Crystal; Case; Theory; Remark; Result
amorphous Ta2O5 slab with a surface OH density of 4.7 nm⁻² after a single ligand exchange between (NtBu)2(NMe2)2Mo and O-H* giving O-Mo(NtBu)2(NMe2)* and Me2NH; reaction Mo(NtBu)2(NMe2)* + H2 → MoH(NtBu)(NHtBu)(NMe2)*, slab cell with a surface area of 1.27 nm²; r2SCAN+rVV10; "one patch of a glass that a learned potential made; the reference surface relaxed to a lower form; the slab has a lower form"; "dTS(H–N) of the bond formed in the reaction 1.33 angstrom; dTS(Mo–H) of the bond formed in the reaction 1.84 angstrom; H-H distance at the transition state, for a bond that the reaction breaks 1.12 angstrom; lower bound on ν_imag of the transition state 1339 1/cm"
(0001) surface of β-Si3N4 bearing 6.0 Si-H bonds and 6.0 NH groups per square nanometer; reaction Si-H* + HfCp(NMe2)3 → Si-Hf(C5H5)(NMe2)2* + HNMe2 (HfCp(NMe2)3 = (cyclopentadienyl)tris(dimethylamido)hafnium), slab cell with a surface area of 1.50 nm²; r2SCAN+rVV10; -; "dTS(H–N) of the bond formed in the reaction 1.12 angstrom; dTS(Hf–Si) of the bond formed in the reaction 4.26 angstrom; Si–H separation at the saddle point for the bond that breaks 2.25 angstrom; lower bound on ν_imag of the transition state 35 1/cm"
TiN(111), with a full layer of NH in the places of the next N; reaction N-H* + HfCp(NMe2)3 → N-Hf(C5H5)(NMe2)2* + HNMe2 (HfCp(NMe2)3 = (cyclopentadienyl)tris(dimethylamido)hafnium), 0.93 nm² cell; r2SCAN+rVV10; "crowded by its periodic images; the saddle covers only part of the step"; "dTS(H–N) of the bond formed in the reaction 1.04 angstrom; dTS(Hf–N) of the bond formed in the reaction 2.56 angstrom; N–H separation at the saddle point for the bond that breaks 2.36 angstrom; Hf–N separation at the saddle point for the bond that breaks 2.32 angstrom; lower bound on ν_imag of the transition state 73 1/cm; ZPE correction to the transition-state energy, relative to the separated reactants 0.18 eV"